Calculated properties

Formula	Space group	System	Method	Remark	Average electron effective mass [mₑ]	measured
Sc$_2$GaAlN$_4$	Cm	-	GGA-PBE	-	0.41	-
Zn$_2$GeSiN$_4$	P2$_1$	+6.75% [001]/[010] shear strain	GGA-PBE	-	0.27	-
Zr$_3$TiO$_6$Se$_2$	Pm	under an applied pressure of 12 GPa	GGA-PBE	doubtful	2.61	-
NaSbTe$_2$	R-3m	uniaxially strained by +2.4% along [0001]	PBE+D3(BJ)	-	0.13	-
W$_4$SSe$_7$	Pm	+2.4% [010]/[001] shear strain	LDA	doubtful	0.44	-
MgSiNSb	P3m1	-	TASK	-	0.44	-
InGa$_3$Al$_2$P$_6$	P3m1	-	GGA-PBE	-	0.12	-
Sr$_2$SnTiO$_6$	P4/mmm	-	TPSS	doubtful	0.67	-
InSc$_3$Al$_2$N$_6$	P3m1	-	LDA	-	0.35	-
Sr$_3$VO$_4$	Pm-3m	-	r²SCAN	-	1.60	-
MgGeP$_2$	Pna2$_1$	-	vdW-DF-cx	-	0.43	-
Si5GeN8	Pm	+0.75% uniaxial strain along [100]	GGA-PBEsol	-	0.47	-
zincblende GaP	-	-	GGA-PBE	doubtful	0.10	electron mass = 0.25 m_e (n-type, cyclotron mass, B along [100], pulsed-field cyclotron resonance)
Sr$_2$AlNbO$_6$	P4/mmm	(100) plane strained biaxially by -2%	PW91	doubtful	0.41	-
HgGaSSe	P-6m2	-	r²SCAN+D3(BJ)	doubtful: the gap is so narrow that the bands may be inverted	0.07	-
hexagonal InGaO3	P63/mmc	+2% biaxial strain in the (0001) plane, other dimensions held	GGA-PBEsol	-	0.17	-